Computed values

W(110) (clean surface), bis(ethylcyclopentadienyl)ruthenium adsorbed on a full inhibitor layer of 3-hexyne (bound by hexyne → C6H9* + ½ H2; 3.4 per nm²), less one molecule per cell,, 1.48 nm² of surface per supercell / rev-vdW-DF2//r2SCAN+rVV10 (remark: not checked against measurements) / molecular adsorption energy (negative if bound): -0.77 eV
amorphous SiO2 with 4.1 OH/nm², bis(cyclopentadienyl)ruthenium adsorbed on a full inhibitor layer of (dimethylamino)trimethylsilane (bound by SiMe3(NMe2) + H* → SiC3H9* + C2H7N; 2.8 per nm²), less one molecule per cell,, 1.45 nm² of surface per supercell / optB88-vdW//r2SCAN+rVV10 (remark: not checked against measurements; one patch of a glass that a learned potential made; the slab has a lower form) / molecular adsorption energy (negative if bound): -0.90 eV
amorphous Al2O3 with 7.2 OH/nm², butylsilane adsorbed, 1.11 nm² of surface per supercell / r2SCAN+rVV10 (remark: not checked against measurements; includes a surface proton's move; one patch of a glass that a learned potential made; the slab has a lower form) / molecular adsorption energy (negative if bound): -0.78 eV
amorphous HfO2 with 6.7 OH per nm², dicarbonyl(cyclopentadienyl)(ethyl)ruthenium adsorbed, 1.19 nm² cell / HSE06-D3(BJ)//r2SCAN+rVV10 (remark: not checked against measurements; one patch of a glass that a learned potential made) / molecular adsorption energy (negative if bound): -1.26 eV
hydroxylated m-ZrO2(-111) with 4.5 × 10¹⁴ bridging OH/cm², (1-ethyl-1,4-cyclohexadiene)(ethylbenzene)ruthenium adsorbed, 1.33 nm² of surface per supercell / rev-vdW-DF2//r2SCAN+rVV10 (remark: not checked against measurements) / molecular adsorption energy (negative if bound): -0.88 eV
bare Cu(111), (dimethylamino)dimethyl(octyl)silane adsorbed, 1.48 nm² cell / RPBE//r2SCAN+rVV10 (remark: not checked against measurements; crowded by its periodic images) / molecular adsorption energy (negative if bound): 1.30 eV
clean TiN(100) surface, acetylacetone (enol) adsorbed, 1.16 nm² of surface per supercell / RPBE//r2SCAN+rVV10 (remark: not checked against measurements) / molecular adsorption energy (negative if bound): -0.11 eV
w-CoO(0001) with a bridging OH density of 5.7 × 10¹⁴ cm⁻² (Co native oxide model), H2 adsorbed, 1.40 nm² of surface per supercell / HSE06-D3(BJ)//r2SCAN+rVV10 (remark: not checked against measurements) / molecular adsorption energy (negative if bound): -0.12 eV
bare Ru(0001), bis(ethylcyclopentadienyl)ruthenium adsorbed on a full inhibitor layer of benzotriazole (bound by benzotriazole → C6H5N3*; 1.9 per nm²), less one molecule per cell,, 1.57 nm² cell / optB88-vdW//r2SCAN+rVV10 (remark: not checked against measurements) / molecular adsorption energy (negative if bound): -1.23 eV
Mo(110) (clean surface), tetrakis(dimethylamido)hafnium adsorbed on a full inhibitor layer of 3-hexyne (bound by hexyne → C6H9* + ½ H2; 3.3 per nm²), 1.54 nm² of surface per supercell / r2SCAN+rVV10 (remark: not checked against measurements) / molecular adsorption energy (negative if bound): -0.76 eV
a-Si3N4 surface bearing 4.3 NH2 groups and 4.3 NH groups per nm², MoO2Br2 adsorbed on a full inhibitor layer of acetic acid (bound by AcOH + NH2* → C2H3O2* + NH3; 4.3 per nm²), 1.16 nm² of surface per supercell / optB88-vdW//r2SCAN+rVV10 (remark: not checked against measurements; one patch of a glass that a learned potential made; the slab has a lower form) / molecular adsorption energy (negative if bound): -1.01 eV
bare Co(0001), tetrakis(dimethylamido)hafnium adsorbed on a full inhibitor layer of (dimethylamino)trimethylsilane (bound by SiMe3(NMe2) → SiC5H14N* + ½ H2; 2.0 per nm²), less one molecule per cell,, 1.47 nm² cell / r2SCAN+rVV10 (remark: not checked against measurements) / molecular adsorption energy (negative if bound): -1.16 eV
amorphous InGaZnO4 with 6.9 OH/nm², (dimethylamino)trimethylsilane adsorbed, 1.16 nm² of surface per supercell / ωB97M-V//r2SCAN+rVV10 (remark: not checked against measurements; one patch of a glass that a learned potential made; the slab has a lower form) / molecular adsorption energy (negative if bound): -1.00 eV
Cl/Si0.5Ge0.5(100)-(2×1) (two Cl per dimer, one on each atom), Si2H6 adsorbed, 1.22 nm² of surface per supercell / r2SCAN+rVV10 (remark: not checked against measurements; a lower, reacted state exists; one random arrangement of the alloy) / molecular adsorption energy (negative if bound): -0.23 eV
amorphous Ta2O5 with 4.7 OH per nm², MoCl5 adsorbed on a full inhibitor layer of (dimethylamino)trimethylsilane (bound by SiMe3(NMe2) + H* → SiC3H9* + C2H7N; 3.9 per nm²), less one molecule per cell,, 1.27 nm² cell / r2SCAN+rVV10 (remark: not checked against measurements; one patch of a glass that a learned potential made; the slab has a lower form) / molecular adsorption energy (negative if bound): -0.52 eV
Cu2O(100) with 5.6 bridging OH per nm² (a model of copper's native oxide), carrying the product of RuCp2 → C10H9Ru* + H* (by C-H scission, and then H2O leaves to the gas, taking the surface's OH with it), H2 adsorbed, 1.43 nm² of surface per supercell / r2SCAN+rVV10 (remark: not checked against measurements; the precursor's own reaction is doubtful) / molecular adsorption energy (negative if bound): -0.07 eV